ordered RhSi<sub>0.5</sub>Ge<sub>0.5</sub>(0 1 0) slab [Pmc2<sub>1</sub>], t<sub>film</sub> = 6.4 Å | DFT-PBEsol | surface energy: 2.44 J/m²
AlInN<sub>3</sub>Sc(11-20) slab [P3m1], t<sub>film</sub> = 9.4 Å | DFT (LDA) (remark: doubtful: it includes the strain energy of another functional's geometry) | surface energy: 2.25 J/m²
In2AlAs3 [Imm2], (010) surface, 6.3 Å film | PET-MAD-S 1.6 (machine-learned potential) | surface energy: 0.67 J/m²
ordered InTe<sub>0.5</sub>S<sub>0.5</sub>(1 0 0) slab [Pmn2<sub>1</sub>], t<sub>film</sub> = 8.4 Å | DFT-PBEsol | surface energy: 0.17 J/m²
Fe<sub>3</sub>Mn<sub>2</sub>(0 0 1) slab [C2/m], t<sub>film</sub> = 8.8 Å | DFT-PBEsol | surface energy: 3.07 J/m²
ordered Hf<sub>0.5</sub>Ti<sub>0.5</sub>Si<sub>2</sub>(0 1 0) slab [Amm2], t<sub>film</sub> = 3.6 Å | PET-MAD-S 1.6 (machine-learned potential) | surface energy: 1.91 J/m²
Ag<sub>2</sub>PdSn(1 0 0) slab [Pmmn], t<sub>film</sub> = 4.6 Å | DFT-PBE (remark: doubtful: it includes the strain energy of another functional's geometry) | surface energy: 0.57 J/m²
In [Cmce], (001) surface, 12.6 Å film | DFT-PBE (remark: doubtful: it includes the strain energy of another functional's geometry) | surface energy: 0.29 J/m² [experimental value: In (I4/mmm): mean surface energy 0.674 J/m² (high temperature, near melting point)]
Nb2AsP [Imm2], (010) surface, 5.2 Å film | DFT-PBE | surface energy: 2.49 J/m²
V3RuCo2Si3 [Imm2], (100) surface, 7.7 Å film | MACE-MPA-0 (machine-learned potential) | surface energy: 1.55 J/m²
BaClP(0 1 0) slab [Cc], t<sub>film</sub> = 4.7 Å | DFT-PBE (remark: doubtful: it includes the strain energy of another functional's geometry) | surface energy: 0.16 J/m²
alpha-Bi(11-20) slab, t<sub>film</sub> = 9.2 Å | DFT (LDA) (remark: doubtful: it includes the strain energy of another functional's geometry) | surface energy: 0.48 J/m² [experimental value: Bi (phase not stated): mean surface energy 0.501 J/m² (509 to 518 K)]
LaSbTe(1 0 0) slab [P4/nmm], t<sub>film</sub> = 11.1 Å | DFT-PBEsol (remark: doubtful: it includes the strain energy of another functional's geometry) | surface energy: 0.91 J/m²
WC-type NNb(11-20) slab, t<sub>film</sub> = 10.3 Å | DFT-PBE (remark: doubtful: it includes the strain energy of another functional's geometry) | surface energy: 2.89 J/m²
CoNbPb(1 1 0) slab [F-43m], t<sub>film</sub> = 10.6 Å | DFT-PBEsol | surface energy: 2.03 J/m²
hexagonal GaN(10-10) slab, t<sub>film</sub> = 11.2 Å | optB88-vdW (remark: doubtful: it includes the strain energy of another functional's geometry) | surface energy: 1.85 J/m²